Formula & Symmetry & Theory & Formation energy [eV/atom] \\
\hline
orthorhombic MgVBO4 & #63 & r2SCAN+U & -2.70 \\
K5OIBr2 & Immm & r2SCAN+rVV10 & -1.67 \\
LaCe3Pm2N6 & C2/m & r²SCAN & -1.67 \\
tetragonal Cs2CaAt2Cl2 & #139 & r2SCAN+rVV10 & -2.14 \\
tetragonal Cr8Ir & #139 & r²SCAN & 0.01 \\
cubic Cs2CuAmBr6 & #225 & r2SCAN+rVV10 & -1.66 \\
Tl2HgThBr6 & R3 & r2SCAN+rVV10 & -1.28 \\
triclinic C9H9NO3S & #2 & r2SCAN+rVV10 & -0.24 \\